Simulation summary

compound & space group & case & theory & mean atomic volume [Å³ per atom] \\
\hline
TiCoAgAl & P4mm & -3.6% biaxial strain in the (001) plane & PBEsol & 13.7 \\
MnFePtNi9 & P4mm & - & r²SCAN & 11.3 \\
HfZr2Ti2O10 & R-3m & - & MACE-MPA-0 (machine-learned potential) & 10.5 \\
LuIn2Bi2As & P-6m2 & at 1 GPa & PET-MAD-S 1.6 (machine-learned potential) & 35.0 \\